Simulation summary

[r²SCAN] Zr₃Ti₂Cu₃H (P6₃/mcm, hexagonal): density = 6.78 g/cm³, cohesive energy = 4.67 eV/atom, states at Fermi level = 0.736 per eV per atom
[r2SCAN+U] Sr₂Ni₃F₁₂ (R3̄, rhombohedral): density = 4.33 g/cm³, energy above competing phases = 15 meV/atom